{"formula": "calcite-type GaBO₃", "sg": "R-3c, No. 167", "xc": "DFT-HSE06", "electronic contribution to the dielectric constant": 3.36, "index of refraction": 1.83, "optical birefringence": 0.089, "reflectivity below the band gap": 0.086, "optical polarizability [Å³ per formula unit]": 4.50}
{"formula": "triclinic BiNiO₃", "xc": "r2SCAN+U", "percent expansion of the a axis for 1% volume expansion": 0.31, "axial strain ε_b (%) at a volume strain of 1%": 0.22, "Δc/c_0 in percent at a ΔV/V_0 of 1%": 0.48}
{"formula": "La1 O12 Sr3 Ta3", "sg": "R3m, No. 160", "case": "CB electrons", "xc": "r2SCAN with spin–orbit coupling", "Seebeck coefficient S at T = 900 K and doping concentration 1e+18 cm⁻³ [μV/K]": -751, "Seebeck coefficient S at T = 900 K and doping concentration 1e+19 cm⁻³ [μV/K]": -553, "Seebeck coefficient S at T = 900 K and doping concentration 1e+20 cm⁻³ [μV/K]": -356, "Seebeck coefficient S at T = 900 K and doping concentration 1e+21 cm⁻³ [μV/K]": -170}
{"formula": "Ba2MnSi2O7", "sg": "P-421m", "case": "at 300 K", "xc": "r2SCAN+U", "50% thermal conductivity accumulation frequency at 100 nm grain size [cm-1]": 52, "90% thermal conductivity accumulation frequency at 100 nm grain size [cm-1]": 237}
{"formula": "B1 Gd3 O9 W1", "sg": "P6₃, No. 173", "case": "at T = 300 K", "xc": "DFT-r2SCAN", "a-axis κ_ph within one 100 nm crystallite [W m⁻¹ K⁻¹]": 1.8, "lattice thermal conductivity κ_L of an individual 100 nm crystallite along the b axis [W m⁻¹ K⁻¹]": 1.8, "phonon thermal conductivity in the c direction inside one 100 nm grain [W m⁻¹ K⁻¹]": 2.4}
{"formula": "CuHgSI", "sg": "Pna21", "xc": "r2SCAN+rVV10 and r2SCAN", "maximum e_33 over all directions [C/m2]": 0.33, "largest longitudinal piezoelectric modulus d [pC/N]": 10.5, "maximum shear piezoelectric response d_shear [pC/N]": 20.2, "absolute value of the hydrostatic piezoelectric modulus d_h [pC/N]": 3.9, "max. longitudinal piezo voltage constant g [mV m/N]": 81.6, "largest electromechanical coupling k_t² [%]": 1.4}
{"formula": "Ca1 O1 S1 Zn1", "sg": "Cmc2₁, No. 36", "case": "at T = 600 K", "xc": "DFT-r2SCAN", "wavenumber below which vibrational modes carry 50% of the heat current [cm-1]": 58, "wavenumber below which vibrational modes carry 90% of the heat current [cm-1]": 175}
{"formula": "Ga1 O4 V1", "sg": "I-4, No. 82", "case": "CB electrons", "xc": "HSE06 with spin–orbit coupling", "Seebeck coefficient S at T = 600 K and doping concentration 1e+18 cm⁻³ [μV/K]": -673, "Seebeck coefficient S at T = 600 K and doping concentration 1e+19 cm⁻³ [μV/K]": -475, "Seebeck coefficient S at T = 600 K and doping concentration 1e+20 cm⁻³ [μV/K]": -281, "Seebeck coefficient S at T = 600 K and doping concentration 1e+21 cm⁻³ [μV/K]": -112}